- amorphous Si2N2O, reaction Si-O + NH3 → Si-NH2 + H-O of one molecule with one Si-O bond, at one 1.61 Å bond picked as typical, with the attacked Si bonded to 3 O and 1 N, and the leaving O to 2 Si at an angle of 122° to the bond: r2SCAN+rVV10 (remark: barely checked against measurements; a learned potential made the glass; probably about 0.2 eV too low, to judge by coupled cluster on molecules; the attacked bond doesn't fully break) energy of the transition state with respect to the separated reactants (free molecule and glass) 2.95 eV
- C vacancy near the interface of SiO2 on 4H-SiC(11-20), interface 2, 2.2 Å deep in SiC (4H polytype), site with Si coordination number 4: r2SCAN (remark: one site in one model; one charge is only metastable; the defect moves or rebonds away from this site; the same calculation in HSE06 missed its lab check) Fermi level above the 4H-SiC VBM at which charge states 0 and -2 have equal formation energy 2.86 eV
- gaseous AlMe2(NMe3)⁻, singlet, anion of: dimethyl(trimethylamine)aluminium: ωB97X-D3(BJ) Hirshfeld charge of the aluminum atom -0.22 e, stockholder (Hirshfeld) charge on each methyl ligand -0.39 e, Hirshfeld charge on the trimethylamine ligand 0.01 e
- amorphous In-Ga-Zn oxide (In:Ga:Zn = 2:2:1), O atom (bonded to 3 In and 1 Ga; 3.02 Å from the defect) at interstitial H (charge +1; as a hydroxyl; nearest metals In at 2.6 Å, Ga at 2.6 Å, In at 2.7 Å, Ga at 2.7 Å and Ga at 3.0 Å): r2SCAN (remark: not checked against measurements; a learned potential made the glass; without the cell's charged background, about 0.2 eV higher per unit of positive charge; with the core hole its sign may differ) initial-state O 1s binding energy relative to the average for oxygen in the defect-free film 0.93 eV, change in the atom's initial-state O 1s binding energy on introducing the defect 0.14 eV
- trimethyl(pyrrolidino)silane adsorbed on TiN(111), with a full layer of NH in the places of the next N, adsorbed as the whole molecule, 1.08 per square nanometre: r2SCAN+rVV10 (remark: an idealized termination) d_min(H···N) for N-H···N hydrogen bonds donated by the surface 2.40 Å
- the reaction COOH* → CO2* + H* on Mo/N-terminated β-Mo2N(001): rev-vdW-DF2 stretched O-H bond length in the TS geometry (bond breaking) 1.31 Å, absolute value of the transition-state imaginary frequency, frozen slab 1412 cm⁻¹, Q_ads^TS (Bader, net) -0.91 e, zero-point energy correction to the forward activation energy -0.13 eV
- native copper oxide modeled as Cu2O(100) with 5.6 bridging OH nm⁻², reaction C4H10O3P* + H2O → BuPO3H2 + OH* at a full inhibitor layer of butylphosphonic acid (bound by BuPO3H2 + OH* → PC4H10O3* + H2O; 5.6 per nm²), surface cell area 1.43 nm², p = 10 Pa: transition-state theory on HSE06-D3(BJ)//r2SCAN+rVV10 (remark: r2SCAN+rVV10 missed its lab check on layers' densities and losses; a higher saddle may lie on the way) Arrhenius activation energy of the reaction from the adsorbed state at 250 °C 1.32 eV, decadic logarithm of the rate coefficient in s⁻¹ for reaction out of the adsorbed state at 250 °C -2.9, log10 of the back-reaction rate constant in s⁻¹ at 250 °C 10.0, log10 of the reactive sticking coefficient at 250 °C -16.2
- NO on clean Ge(100)-p(2×2) with buckled dimers, adsorbed as the whole molecule, 0.78 per square nanometre: r2SCAN+rVV10 shortest interfacial N-Ge bond, adsorbate N to substrate Ge 2.01 Å, largest N-O bond length change, adsorbed minus free molecule 0.028 Å
- the reaction CH2C(CH2)CCH* → CH2C(CH)CCH* + H* on Ru/Si-terminated CsCl-type RuSi(110): rev-vdW-DF2 (remark: this method missed its lab check) activation barrier relative to the adsorbed reactant 0.78 eV
- the reaction Al(CH3CH(CH2)CH3)3Cl* + Ti(CH3)Cl2* → Al(CH3CH(CH2)CH3)2Cl* + Ti(CH3CH(CH2)CH3)(CH3)Cl2* on Al-terminated γ-TiAl(110): rev-vdW-DF2 (remark: this method puts whole depositions too far uphill) reaction energy with each species adsorbed separately -0.61 eV
- amorphous 2:1:2 indium-gallium-zinc oxide, O atom (of those within 4 Å) whose 1s level changes most at an O vacancy holding two H (charge 0): HSE06 on r2SCAN geometries (remark: such values missed their lab check; a learned potential made the glass; some sites include a lasting rearrangement of the glass) absolute value of C_Q(¹⁷O), averaged over 4 sites 3.27 MHz, minimum absolute nuclear quadrupole coupling constant C_Q of oxygen-17 among 4 sites 2.59 MHz, maximum magnitude of the ¹⁷O quadrupolar coupling constant C_Q over 4 sites 3.95 MHz, standard deviation (1σ) of the magnitude of the ¹⁷O quadrupolar coupling constant C_Q over 4 sites 0.61 MHz
- Mo(110) with 8.0 F/nm² on the terrace, etch step *MoO2F + *F → MoO2F2(g) (the Mo is an adatom, and takes F from the terrace), in-plane supercell area: 1.12 nm2: rev-vdW-DF2//r2SCAN+rVV10 (remark: not checked against measurements) reaction energy to the separated products 3.37 eV, ΔE_r for forming the adsorbed products, before they desorb 0.53 eV, product desorption energy 2.85 eV, ΔE_r to the lowest-energy adsorbed product found 0.17 eV, negative of the adsorption energy of the gaseous product in its most stable adsorbed form found 3.20 eV
- (0001) face of ruthenium with 25% of its hcp hollows filled by oxygen in a 2×2 superstructure, C atom (bonded to H, 2 C and Ru, and to Ru of the surface) of intact adsorbed Ru(EtCp)2, coverage = 0.99/nm2: PBEsol ΔSCF on r2SCAN+rVV10 geometries (remark: not checked against measurements) ΔE_B(C 1s) after adding the work function Φ of the adsorbate-free surface, relative to C bound to H, 2 C and Ru in gaseous (EtCp)2Ru (1.43, 1.43 and 2.18 Å from its non-H neighbors) -0.14 eV
- an extra Ru atom in hydrogenated amorphous silicon nitride (SiN:H) with 20% H, charge +1, Fermi level at mid-gap, mean over cells' lowest sites: PBEsol on r2SCAN geometries (remark: not checked against measurements; the glass is a bond-switching model; the glass settled further in some cells) solution energy referenced to bulk Ru 2.80 eV, E_sol (ref. free Ru atom) -4.97 eV
- MgO, point defect Er_Mg: DD-RSH-CAM r_min(Er–O), charge state q = +1 2.19 Å, Er displacement from the ideal lattice site, charge state +1 0.00 Å, r_min(Er–O), charge state q = 0 2.22 Å, Er displacement from the ideal lattice site, charge state 0 0.09 Å
- the gas-phase reaction Sn(OtBu)4 → Sn(OtBu)3 + OtBu: ωB97M(2)//PBE0-D3(BJ) (remark: not checked against measurements) BDE at 298 K 338.0 kJ mol⁻¹
- amorphous 4:1:1 indium-gallium-zinc oxide, O atom (bonded to 2 In and 1 Ga; 2.89 Å from the defect) at an O vacancy holding two H (charge 0; as two H on metals; the missing O was bonded to 2 In, 1 Ga and 1 Zn; nearest metals Ga at 2.0 Å, In at 2.4 Å, Zn at 2.4 Å, In at 2.5 Å and In at 3.2 Å): r2SCAN (remark: not checked against measurements; a learned potential made the glass; with the core hole its sign may differ) initial-state O 1s binding energy relative to the average for oxygen in the defect-free film -0.35 eV, change in the atom's initial-state O 1s binding energy on introducing the defect 0.07 eV
- polar orthorhombic (Pca21) ZrO2 with Si on 3.12% of the cation sites and uncompensated vacancies on 1.56% of the O sites, stress-free, one quasi-random Zr31SiO63 cell, lowest unconstrained path found for polarization reversal in 32 formula units: r2SCAN+rVV10 (remark: the saddle is unconfirmed) transition-state cell volume normalised by the number of cation sites 33.70 Å^3, computed bandgap (at the transition state) 1.40 eV
- hafnon (HfSiO4), point defect V_O, charge -1, spin 1/2, about Cs symmetry, nucleus: O with 1 Si at 1.69 Å and 2 Hf at 2.09 to 2.23 Å, 3.94 Å from the atom with the most spin, mean of 2 alike: r2SCAN on HSE06 geometries (remark: this charge is never the stable one) ∫(ρ↑ − ρ↓) dV over the atom's Voronoi cell 0.011 electrons
- Ga-doped ZnO (P63mc, 2.78% of Zn sites substituted, 1.2×10²¹ cm⁻³), periodic dopants in charge state q = 0, undoped lattice parameters from r2SCAN, w/o SOC: HSE06 on r2SCAN geometries (remark: not checked against measurements) Ω_cell × rms electron–dopant matrix element M_kk′ for k and k′ 0.60 Å⁻¹ apart at 1.05 eV from the band edge 54 eV Å³
- the aqueous cleavage of the Ge-O bond of Ge(OH)3-OSi(OH)3 (a cluster model of SiGe's oxide) by HF2⁻, 3 further explicit waters, etchant at 1 mol/L, associative path: LC-ωPBE-D3(BJ)/SMD//B3LYP-D4 (remark: this method missed its lab check) ΔG‡ at 25 °C (maximum rise in G from the reactants or any prior on- or off-path minimum) 31.5 kJ mol⁻¹, per-bond log10 TST rate (rate in s⁻¹) for 1 M etchant at T = 25 °C 7.3
- 4H-SiC:In (P63mc, [In] = 3.0×10²¹ cm⁻³, 6.25% of Si sites), r2SCAN cell dimensions of the dopant-free crystal, periodic neutral dopants, h site 4-fold coordinated by C, local point group 3m, spin-orbit effects excluded: TASK on r2SCAN geometries (remark: not checked against measurements; another form is close in energy, and other methods may prefer it; its carriers are neither clearly free nor bound) doping-induced shift ΔE of the lowest sublevel of the split CB edge for minority-spin electrons -0.029 eV, weight of the conduction band minimum (CBM) state in its lowest split level, minority spin 24 %, dopant-induced shift ΔE of the second-lowest sublevel of the minority-spin conduction-band edge 0.159 eV, minority-spin spectral weight of the second-lowest level of the split conduction band edge 38 %, shift on doping of the third-lowest level into which the conduction band edge splits (minority spin) 0.482 eV, spectral weight of the third-lowest level into which the conduction band edge splits (minority spin) 22 %
- In-Zn-O in the amorphous phase (In:Zn at. ratio 1:5), In atom (bonded to 6 O; 3.96 Å from the defect) at interstitial H (charge -1; as a hydroxyl; nearest metals Zn at 2.3 Å, Zn at 2.3 Å, In at 2.5 Å, Zn at 2.6 Å and Zn at 2.6 Å): r2SCAN (remark: such values missed their lab check, which had only other elements; a learned potential made the glass; it may ionize in a larger cell; metals trap two of the electrons, and in HSE06 such forms are almost never as stable as charge +1; includes a lasting rearrangement of the glass) ¹¹⁵In nuclear quadrupole coupling constant (C_Q) 203 MHz, EFG asymmetry parameter η 0.77
- antipolar Pbca phase of HfO2 with 3.12% Te substitution on the cation sublattice, fully relaxed, single Hf31TeO64 SQS: LDA (remark: not checked against measurements) energy difference from the polar Pca2_1 phase, E − E(Pca2_1) -15.5 meV per formula unit